First-principles data

formula & space group & case & method & remark & result \\
\hline
monoclinic RhF$_4$ & P2$_1$/c & - & r2SCAN+rVV10 & - & layer net moment 1 μB per formula unit; layer thickness between outermost nuclei 3.02 Å; layer spacing in the crystal 4.78 Å; shortest contact between layers 2.77 Å \\
rhombohedral BaNiCo$_3$O$_8$ & R-3m & - & r²SCAN & - & magnetisation 0.069 T; spin polarisation at Fermi level -100 % \\
Co(C4H6N8)(N3)2 & P-1 & (01-1) surface, ending in HN3 over CHN3 & r2SCAN+rVV10 & - & moment within spheres of topmost atoms (Co) 2.45 μB \\
HfSiSeS (S content 75%) & P4/nmm & randomly mixed alloy & r2SCAN+rVV10 & - & energy of formation -1.3 eV/atom \\
beta-Si3N4 & P63/m & B on Si's site next to Si on N's site & HSE06 & B_Si–Si_N(0) can rearrange into a lower defect; B_Si–Si_N can rearrange into a lower defect & net spin moment (charge 0) 0 μB \\
KH4F5 & I41/a & Na on K's site, in the growth that favours it most & r2SCAN with HSE06 band edges & - & formation energy with Fermi level in mid gap 0.00 eV \\
Gd5Ru2O12 & C2/m & neutral Gd vacancy, site 4i at 0.31 0 0.67, Gd-rich & r²SCAN & - & unrelaxed formation energy 14.25 eV; change of net moment 6 μB \\
tetragonal BaSm$_2$PtO$_5$ & P4/mbm & Sm vacancy & r2SCAN with HSE06 band edges & further charges may be stable; 4f levels left out & transition level above valence band (-2/-3) 1.02 eV; transition level below conduction band (-2/-3) 2.88 eV \\
Aurivillius-phase SrBi$_2$Nb$_2$O$_9$ & Cmc2$_1$ & Sr vacancy & HSE06 & further charges may be stable & transition level above valence band (+3/+2) 0.43 eV; transition level below conduction band (+3/+2) 3.20 eV; transition level above valence band (+2/-2) 0.94 eV; transition level below conduction band (+2/-2) 2.70 eV \\
GaAl4P5 & Imm2 & interstitial Al & r2SCAN with HSE06 band edges & further charges may be stable & emission width at 300 K (hole capture at charge +2) 0.25 eV \\
FePtTe4 & P2/m, no. 10 & - & r2SCAN+rVV10 & - & net moment 0.0 μB/atom \\
rhombohedral Zr$_8$C$_5$N$_3$ & R-3m & (C_N + N_C) defect complex, charge: 0 & r²SCAN & - & energy to exchange two nearby atoms -0.04 eV \\